Computed values

r²SCAN run on CsUVO6 (#14) finished: energy to create one oxygen vacancy on a crystal facet = 4.00 eV
r2SCAN+U run on MgNi3O4 (#221), element: O finished: energy to create one oxygen vacancy on a crystal facet = 4.78 eV
r2SCAN+U run on Ca2VO3 (P-3m1) finished: energy to create one oxygen vacancy on a crystal facet = 6.12 eV
r2SCAN+U run on ZnScMo3O8 (#9) finished: energy to create one oxygen vacancy on a crystal facet = 4.33 eV
r2SCAN+U run on γ-Fe2WO6 finished: energy to create one oxygen vacancy on a crystal facet = 2.59 eV
r2SCAN+U run on NaV4O9 (Pc) finished: energy to create one oxygen vacancy on a crystal facet = 2.96 eV
r²SCAN run on KMgBO3 (P213) finished: energy to create one oxygen vacancy on a crystal facet = 5.98 eV
r2SCAN+U run on ZnMoO4 (#2) finished: energy to create one oxygen vacancy on a crystal facet = 4.48 eV
r2SCAN+U run on Li2NiTiO4 (#10) finished: energy to create one oxygen vacancy on a crystal facet = 5.09 eV
r2SCAN+U run on Ba3VO5 (P4/ncc) finished: energy to create one oxygen vacancy on a crystal facet = 4.24 eV
r²SCAN run on Cr8O21 (P-1) finished: energy to create one oxygen vacancy on a crystal facet = 1.12 eV
r²SCAN run on olivine-type LiInSiO4 finished: energy to create one oxygen vacancy on a crystal facet = 4.53 eV
r2SCAN+U with 0 eV on Mn run on Bi2Mn13Al4Si2O28 (#12), element: O, u: Mn 0 finished: energy to create one oxygen vacancy on a crystal facet = 5.92 eV
r²SCAN run on PrTaO4 (#14) finished: energy to create one oxygen vacancy on a crystal facet = 6.38 eV
r2SCAN+U run on ZnMnFe4O8 (#216) finished: energy to create one oxygen vacancy on a crystal facet = 3.07 eV
r²SCAN run on RaSr3Ti4O12 (#123) finished: energy to create one oxygen vacancy on a crystal facet = 4.83 eV
r2SCAN+U run on MgO (Fm-3m) finished: energy to create one oxygen vacancy on a crystal facet = 6.80 eV
r²SCAN run on Bi6MoO12 (#148) finished: energy to create one oxygen vacancy on a crystal facet = 3.07 eV
r2SCAN+U run on HfW4O12 (I4/mmm) finished: energy to create one oxygen vacancy on a crystal facet = 3.77 eV
r²SCAN run on BaSnTeO6 (P312) finished: energy to create one oxygen vacancy on a crystal facet = 2.57 eV
r²SCAN run on SrNb2O4 (#57) finished: energy to create one oxygen vacancy on a crystal facet = 5.46 eV
r2SCAN+U run on NiGaO3 (P-1) finished: energy to create one oxygen vacancy on a crystal facet = 1.74 eV
r2SCAN+U with 1.3 eV on Mo run on V3MoO6 (#146), element: O, u: Mo 1.3 finished: energy to create one oxygen vacancy on a crystal facet = 5.18 eV
r2SCAN+U run on CuMnVO4 (#63) finished: energy to create one oxygen vacancy on a crystal facet = 4.79 eV
r2SCAN+U run on α-MnMoO4 (C2/m), element: O, face: (0 1 0) finished: energy to create one oxygen vacancy on a crystal facet = 4.88 eV
r²SCAN run on Mg2SnO4 (P4122), element: O finished: energy to create one oxygen vacancy on a crystal facet = 3.25 eV
r2SCAN+U with 1 eV on Mo run on V2Mo2O11 (#62), element: O, u: Mo 1 finished: energy to create one oxygen vacancy on a crystal facet = 1.97 eV
r²SCAN run on BaSrInNbO6 (#216) finished: energy to create one oxygen vacancy on a crystal facet = 3.01 eV
r2SCAN+U run on Y2Mo3O12 (Pba2) finished: energy to create one oxygen vacancy on a crystal facet = 3.62 eV
r²SCAN run on inverse trirutile Cr2WO6 (#136), element: O finished: energy to create one oxygen vacancy on a crystal facet = 2.89 eV
r2SCAN+U run on Rb2VO3 (#63) finished: energy to create one oxygen vacancy on a crystal facet = 5.25 eV
r2SCAN+U run on BaV4O8 (#12) finished: energy to create one oxygen vacancy on a crystal facet = 4.34 eV